Simulation summary

DFT (PBEsol) run on Al1 As1 Ga1 N1 [P3m1], (11-20) surface, 3.5 Å film finished: ionization energy = 5.39 eV
HSE06@PBE run on hexagonal CdS, (11-20) surface, 6.2 Å film finished: calculated band gap = 2.97 eV; vs measured: bulk CdS (wurtzite, P63mc): band gap = 2.5 eV
DFT (PBEsol) run on Cu, (001) surface, 10.7 Å film finished: work function = 4.68 eV; vs measured: work function = 4.6 eV (single crystal, (001) face)
PBE+D3(BJ) run on Ga1 In1 S1 Se1 [P3m1], two-dimensional crystal, 4 layers finished: cleavage energy = 0.31 J/m²
HSE06@PBE run on Cd1 F2 [I4/mmm], O-for-F substitution, under -1.2% of biaxial strain in the (001) plane, 4.17% O finished: calculated gap between filled and empty levels = 2.533 eV, net spin moment of the cell = 1 μB, largest spin moment on one atom = 0.440 μB
DFT-LDA run on Mo1 Ti1 [Cmmm], (010) surface, 4.6 Å film finished: density of states within about 0.2 eV of the Fermi level = 1.113 states/eV per atom
PBE+D3 run on antifluorite Li2Se [Fm-3m], (111) surface, 13.7 Å film finished: electron affinity = 1.32 eV
DFT (PBEsol) run on S1 Se1 Zn2 [R3m], neutral vacancy on the Se sublattice, 28-atom cell, from the pure elements finished: formation energy = 3.10 eV
DFT (PBE) run on Co [Fm-3m] finished: magnetic moment = 1.65 μB per atom; vs measured: saturation moment per atom = 1.7 μB (close-packed cubic)
PBE+D3(BJ) run on tetragonal CsO2 [I4/mmm], (001) surface, 17.9 Å film finished: work function = 4.11 eV
SevenNet-l3i5+D3(BJ) (machine-learned potential) run on Br3 Cd2 Cl1 [Fmm2] finished: highest zone-centre vibration of the computed cell = 234.1 cm⁻¹, energy of mixing from CdCl2 and CdBr2 in the P-4m2 structure = 1.822 meV/atom
SevenNet-l3i5 (machine-learned potential) run on purple plague (AuAl2) [Fm-3m] finished: shear modulus (Hill average) = 20.96 GPa, Young's modulus (Hill average) = 58.87 GPa, elastic constant C11 = 124.0 GPa, elastic constant C12 = 92.07 GPa, elastic constant C44 = 25.17 GPa, Poisson's ratio (Hill average) = 0.405
PET-OMAD-S (machine-learned potential) run on rock-salt MgSe, (001) surface, 13.6 Å film finished: surface energy = 0.38 J/m²
DFT-LDA run on Ga1 In1 Mg1 O4 [R3m], (11-20) surface, 8.4 Å film finished: electron affinity = 4.45 eV
r2SCAN meta-GGA run on Al1 N4 Sc3 [C2/m] finished: bulk modulus = 221 GPa
WC run on C3 Si5 [P-43m], neutral Si-on-C antisite, 32-atom cell, Si-rich (remark: doubtful: it includes the strain energy of another functional's geometry) finished: formation energy = 0.98 eV
PBEsol+D3 run on InGaS3 [R3c], (11-20) surface, 9.5 Å film finished: electron affinity = 5.29 eV
r2SCAN meta-GGA run on Ag10 P1 S8 Sb1 [Cm] finished: volume = 20.8 Å³ per atom
PBEsol+D3(BJ) run on C1 Ge2 O2 [I-4m2], two-dimensional crystal, 1 layer (remark: doubtful) finished: hole mass (harmonic mean over directions) = 0.627 m_e
PBE+D3(BJ) run on Mo1 Re1 S4 [C2/m], two-dimensional crystal, 1 layer finished: mean distance to the nearest neighbour = 2.389 Å, height between the outermost atoms = 3.308 Å, lattice constant a = 3.099 Å, lattice constant b = 5.490 Å
rev-vdW-DF2 run on Bi4 Ge1 Sn1 Te8 [C2/m] finished: hole mass (harmonic mean over directions) = 0.085 m_e
r2SCAN meta-GGA run on rhombohedral BiFeO3, Mn-for-Fe substitution, 1 in 6 finished: net spin moment of the cell = 1 μB, largest spin moment on one atom = 3.746 μB
rev-vdW-DF2 run on Co8 Nb1 Ti3 [P-4m2], neutral vacancy on the Ti sublattice (next to 12 Co and 4 Ti), 24-atom cell finished: density of states within about 0.4 eV of the Fermi level = 1.401 states/eV per atom
DFT (PBE) run on Ni1 Pt1 Ru2 [C2/m] finished: shortest distance between two atoms = 2.582 Å
PET-OMat-S (machine-learned potential) run on Hg1 Ru2 Si1 [P4/mmm], neutral vacancy on the Ru sublattice, 32-atom cell, from the pure elements finished: formation energy = 0.46 eV
HSE06@PBE run on anatase-type SnO2, (100) surface, 8.0 Å film finished: electron affinity = 4.95 eV; vs measured: SnO2 (P42/mnm): electron affinity = 4.8 eV
DFT (PBE) run on As1 Cl1 Cs1 La1 [R3m], S-for-Cl substitution, 1 in 7 (remark: doubtful: the moment doesn't fit the electron count, so bands are partly filled on this k-mesh) finished: net spin moment of the cell = 0.895 μB, largest spin moment on one atom = 0.047 μB
PBE+D3(BJ) run on In3Sr [P63/mmc], (0001) surface, 10.0 Å film (remark: doubtful: it includes the strain energy of another functional's geometry) finished: surface energy = 0.76 J/m²
rev-vdW-DF2 run on Nb1 S6 W2 [Cm] (remark: doubtful: it includes the strain energy of another functional's geometry) finished: formation energy = -1.06 eV per atom
r2SCAN+D3(BJ) run on Hg5Se2Te3 [R3m] (remark: doubtful: it includes the strain energy of another functional's geometry) finished: formation energy = -0.17 eV per atom
r2SCAN meta-GGA run on B2 RuAl, Si-for-Al substitution, 1 in 16 finished: density of states within about 0.4 eV of the Fermi level = 0.668 states/eV per atom
MACE-MPA-0 (machine-learned potential) run on Mn1 S2 [Pa-3] finished: volume = 13.7 Å³ per atom